Al2AsP in #160 by PBEsol => heat of formation -0.50 eV atom⁻¹